Computed values

At the r2SCAN with HSE06 band edges level, the Ce_Y defect in YAl3N4 (Cm, #8) (chemically ordered alloy) (remark: not checked against measurements) shows a zero-phonon energy for hole capture at a centre of charge 0 of 2.49 eV, a lattice relaxation energy for hole capture by the 0 charge state of 0.47 eV, a mean energy of the phonons coupled to hole capture by a centre of charge 0 of 83 meV, a lower-bound estimate of the Huang–Rhys parameter S for hole trapping in charge state 0 of 5.6, a classical hole capture barrier from the configuration coordinate diagram (initial charge 0) of 2.19 eV and a 300 K emission peak width (FWHM) for capture of a VBM hole by the 0 charge state of 0.48 eV. At the LAK with a full core hole on r2SCAN geometries level, an O atom (of a hydroxyl; neighbours In at 2.19 Å (which has 6 O), In at 2.34 Å (6 O), In at 2.49 Å (6 O); H at 0.979 Å; 0.98 Å from the defect) at interstitial H (charge +1; as a hydroxyl; nearest metals In at 2.5 Å, In at 2.7 Å, In at 2.7 Å, In at 2.8 Å and In at 2.9 Å) in amorphous oxide of In and Ga in the atomic ratio 2:1 (spectral broadening 1 eV, measured ZnO peak used as the energy calibration standard) (remark: not checked against measurements; a learned potential made the glass) shows an absolute height of the 1st of 3 peaks in the oxygen K-edge absorption spectrum of 0.87 Mb, a maximum cross-section σ_max of O K-edge absorption peak 2 of 3 of 0.95 Mb and an O K-edge NEXAFS cross section at the 3rd of 3 maxima of 1.03 Mb. According to r2SCAN meta-GGA, the 12 non-hydroxyl O atoms (those within 4 Å of the defect) at interstitial H (charge -1; as a hydroxyl; nearest metals Ga at 2.5 Å, In at 2.7 Å, In at 2.8 Å, In at 3.2 Å and Ga at 3.2 Å) in a-InGaZnO (In:Ga:Zn = 1:4:1) (remark: not checked against measurements; a learned potential made the glass; metals trap two of the electrons, and in HSE06 such forms are almost never as stable as charge +1; without the cell's charged background, about 0.2 eV higher per unit of positive charge) has an average initial-state O 1s core-level binding energy shift relative to the same atoms in the defect-free structure of -0.09 eV. At the LAK on r2SCAN geometries level, a Zn atom (bonded to 5 O; to 4 O without the defect; 2.65 Å from the defect) at an O vacancy holding two H (charge 0; as two H on metals; the missing O was bonded to 2 In, 1 Ga and 1 Zn; nearest metals Zn at 1.7 Å, Ga at 2.0 Å, In at 2.8 Å, In at 2.8 Å and In at 3.2 Å) in a-InGaZnO (In:Ga:Zn = 3:2:1) (remark: such values missed their lab check; a learned potential made the glass; includes a lasting rearrangement of the glass) shows a zinc-67 quadrupolar coupling C_Q of 37.3 MHz. At the harmonic transition-state theory on optB88-vdW//rev-vdW-DF2 level, the surface reaction AlBrI* → AlBr* + I* on aluminum-terminated D023-ZrAl3(110) (remark: the same calculation in rev-vdW-DF2 missed its lab check on barriers) shows a log10 of the forward rate constant in s⁻¹ at 200 °C of 10.9, a log10 of the forward rate constant in s⁻¹ at 300 °C of 11.2, a log10 of the forward rate constant in s⁻¹ at 400 °C of 11.4 and a log10 of the reverse reaction rate per site in s⁻¹ at unit coverages and 300 °C of 11.6. At the DD-PBE0 on HSE06 geometries level, Sc on Ga's site next to interstitial F in wurtzite GaN (P63mc) (charge 0, spin 1/2, about Cs symmetry, nucleus: N with 4 Ga at 1.93 to 1.96 Å, 2.77 Å from the atom with the most spin) (remark: this charge is never the stable one) shows an isotropic part of the nitrogen-14 hyperfine tensor of 12.8 MHz, a ¹⁴N dipolar HFCC A_dip (A∥ = A_iso + 2A_dip) of 4.16 MHz, a quadrupolar coupling constant CQ for nitrogen-14 of 0.22 MHz and a Voronoi spin population of the atom of 0.076 electrons. At the r2SCAN + spin-orbit coupling + Boltzmann transport with a constant relaxation time level, Nb7B4C4 (Immm, #71) (r²SCAN geometry, a < b < c setting) (remark: the same calculation in r2SCAN missed its lab check on Hall coefficients for a constant mean free path; so anisotropic that a polycrystal's value can lie far from the mean) shows an ordinary Hall effect (OHE) coefficient in a weak a-axis magnetic field at 295 K (negative for electrons) of -5.54 ×10⁻¹⁰ m³/C, a normal Hall coefficient at 295 K (low field along b, negative for n-type conduction) of -6.12 ×10⁻¹⁰ m³/C, a weak-field ordinary Hall constant at 295 K for a c-axis field (positive if hole-like) of -4.36 ×10⁻¹⁰ m³/C and an orientationally averaged weak-field ordinary Hall coefficient at 295 K of -5.34 ×10⁻¹⁰ m³/C. At the PBEsol on HSE06 geometries level, the V_O–V_O center in theta-Al2O3 (charge -1, spin 1/2, on the O site with 3 Al at a mean 1.83 Å and the O site with 3 Al at a mean 1.79 Å, about C1 symmetry, nucleus: Al with 4 O at 1.89 to 2.07 Å, with the most spin) (remark: the isotropic part lacks core polarization) shows an isotropic ²⁷Al HFCC of 639 MHz and a ²⁷Al anisotropic hyperfine constant b (A∥ = a + 2b) of 14.7 MHz. According to RPBE//rev-vdW-DF2, OH on Rh(111) with 1.3 hfac nm⁻² preadsorbed (1.57 nm² cell, hfac: hexafluoroacetylacetonate) (remark: the same calculation in rev-vdW-DF2 missed its lab check on clean surfaces; the clean surface's cell may differ in width) has a weakening of adsorption relative to the clean surface (positive if weaker) of -0.12 eV. At the r2SCAN+rVV10 level, the etch step *NH + HI(g) → I (on 1 Al) + *NH-H (HI splitting its H-I bond) on AlN(10-10) surface passivated with one fluorine atom on every top-layer aluminum and one hydrogen atom on every top-layer nitrogen (simulation cell of 0.93 nm²) shows a N–H distance of the newly created bond at the product geometry of 1.03 Å. According to harmonic transition-state theory on r2SCAN+rVV10//rev-vdW-DF2, the reaction TiF4* → TiF3* + F* on Al-terminated γ-TiAl(110) precovered with 8.8 CH3 per nm² (in-plane cell area 1.37 nm²) (remark: the same calculation in rev-vdW-DF2 missed its lab check on clean surfaces' barriers; the surface itself rearranges; the layer rearranges into a higher form than its reference, and a lower one may exist; the layer has a lower arrangement that the search missed; the barrier may be too high, as the path starts above the reactants' lowest state; the search may have missed a lower arrangement of the layer; may include a further rebuilding of the surface; the layer is metastable; the slab's lower magnetic state isn't used; may be too fast, as any rise to the separated fragments isn't counted) has a log10 of the forward rate constant in s⁻¹ at 200 °C of -1.2, a log10 of the forward rate constant in s⁻¹ at 300 °C of 1.3 and a log10 of the forward rate constant in s⁻¹ at 400 °C of 3.0. At the PBEsol on HSE06 geometries level, the N_O–N_O center in sinoite (Si2N2O) (charge -1, spin 1/2, about Cs symmetry, nucleus: O with 2 Si at 1.62 Å, 5.19 Å from the atom with the most spin, mean of 2 alike) (remark: this charge is never the stable one) shows an a_iso(¹⁷O) of -3.30 MHz, a ¹⁷O anisotropic hfi parameter (A∥ − a)/2 of -0.59 MHz, a ¹⁷O nuclear quadrupole coupling e²Qq/h of -5.00 MHz and a Voronoi spin population of the atom of 0.004 electrons. According to PBEsol at r2SCAN's lattice, a vacancy of Cd next to interstitial H in zinc-blende CdTe (F-43m) (charge -1, C3v symmetry, local vibrational mode: the highest of 2, mainly a stretch of Te-H) has a harmonic mode frequency ω (64-site supercell, Brillouin zone sampled at one point) of 1947 cm⁻¹. At the LAK on r2SCAN geometries level, an O atom (bonded to 1 In and 3 Zn; 2.09 Å from the defect) at interstitial H (charge -1; as a hydroxyl; nearest metals In at 2.5 Å, Zn at 2.5 Å, Zn at 2.6 Å, Zn at 2.6 Å and Zn at 2.7 Å) in amorphous oxide of In and Zn in the atomic ratio 1:3 (remark: such values missed their lab check; a learned potential made the glass; it may ionize in a larger cell; metals trap two of the electrons, and in HSE06 such forms are almost never as stable as charge +1; includes a lasting rearrangement of the glass) shows a nuclear quadrupole coupling constant C_Q of ¹⁷O of 2.30 MHz. At the r2SCAN meta-GGA level, the C_Ge–F_i center in Ge (at the measured lattice, charge -1, C2v symmetry, atom: the defect's C, with 4 Ge as neighbours) (remark: the cell may be too small) shows an ωE (stiffest axis, all other atoms clamped) of 539 cm⁻¹, a second-highest vibrational wavenumber from the single-atom partial Hessian (all other atoms frozen) of 510 cm⁻¹ and a lowest principal Einstein frequency of the atom with the rest of the lattice held fixed of 480 cm⁻¹. According to r2SCAN meta-GGA, an O atom (neighbours Ga at 1.80 Å (which has 4 O), Ga at 1.83 Å (4 O), Zn at 2.03 Å (5 O)) in amorphous Ga-Zn oxide (Ga:Zn = 5:1) (defect-free, quenched sample 7) (remark: not checked against measurements; a learned potential made the glass) has an initial-state O 1s binding energy relative to the average for oxygen in the defect-free film of -0.46 eV. According to HSE06 hybrid DFT, Ge on La's site in hexagonal La2O3 (P-3m1) (charge 0, spin 1/2, about C3v symmetry, nucleus: La with 7 O at 2.36 to 2.76 Å, 3.91 Å from the atom with the most spin, mean of 6 alike) (remark: this charge is never the stable one; the isotropic part lacks core polarization) has a lanthanum-139 principal hyperfine constant closest to zero of 6.89 MHz, a ¹³⁹La A-tensor principal component (intermediate in magnitude) of 7.10 MHz and a largest-magnitude principal value of the ¹³⁹La hyperfine tensor of 10.6 MHz. According to rev-vdW-DF2 on r2SCAN+rVV10 geometries, the reaction B-C + HBr → B-Br + H-C of one molecule with one B-C bond in amorphous SiBCN with 8% H (modelled as Si28B24N54C8H10) (at one 1.63 Å bond picked for a low transition state, with the attacked B bonded to 2 N and 1 C, and the leaving C to 3 B and 1 Si at angles of 99°, 117° and 120° to the bond) (remark: the same calculation in r2SCAN+rVV10 missed its lab check on reaction energies; the glass is a bond-switching model; this glass's gap and easiest reactions may be those of defects; the molecule splits at another bond first) has an energy change on reaction, starting from the free gas and the gas-free glass (negative when favoured) of 1.03 eV. At the DFT-LDA level, layered hexagonal AlN co-doped with 16.7 cat% Mg and 16.7 cat% Ge, held flat (zero stress, one Al32Mg8Ge8N48 special quasirandom structure (SQS)) (remark: not checked against measurements) shows a total energy relative to the wurtzite structure of 214.9 meV per formula unit. At the harmonic transition-state theory on RPBE//rev-vdW-DF2 level, the reaction SiC(CH3)(NCH3)2* → Me-amd* + Si* on Ni/Si-terminated NiSi(010) (axes b < a < c) (Me-amd: N,N'-dimethylacetamidinate) (remark: the surface itself rearranges; a pose that displaces a surface atom is lower) shows a log10 of the forward rate constant in s⁻¹ at 200 °C of 11.0, a log10 of the forward rate constant in s⁻¹ at 300 °C of 11.4 and a log10 of the forward rate constant in s⁻¹ at 400 °C of 11.7. At the PBEsol on rescaled r2SCAN geometries level, a free-standing (110) slab, 1.91 nm thick, of ScAl (Pm-3m, #221) (conduction along [001] at 300 K, 8 atomic planes thick) (remark: not checked against measurements) shows a width-normalized ballistic conductance at ΔEF = -0.2 eV of 8.53 G₀/nm, a width-normalized ballistic conductance at ΔEF = -0.1 eV of 9.09 G₀/nm, a width-normalized ballistic conductance at ΔEF = +0.1 eV of 9.82 G₀/nm and a width-normalized ballistic conductance at ΔEF = +0.2 eV of 10.2 G₀/nm. According to r2SCAN meta-GGA, interstitial N in HfZrO4 (Pc) (net spin 0 μB at charge -1 and 1 μB at charge -2) (remark: one charge is never the lowest (negative U); from an extrapolated curve; such barriers missed their lab check, and real ones can be far lower) has a Marcus barrier for electron capture in charge state -1 of 0.22 eV. According to DD-RSH-CAM, Re on Li's site in ferroelectric LiNbO3 (R3c) (remark: a charge may not be stable) has a full width at half maximum of the emission band at 300 K for electron capture at charge +4 of 0.77 eV. According to r2SCAN+rVV10, the band of the torsion of OH bonded to Hf (one mode per cell) at the reacting site after the step O-HfCl(OH)2* + H2O → O-Hf(OH)3* + HCl (earlier: HfCl4 binds at O-H and loses Cl as HCl, then H2O replaces the grafted group's Cl with OH, releasing HCl (twice)) on α-cristobalite SiO2(101) with 4.9 single silanols per nm² (1.6 nm² cell) (remark: not checked against measurements; the product may have lower forms; less sure, as it couples to atoms that were held) has an absolute IR intensity A per cell (E-field perpendicular to the surface) of 26 km/mol.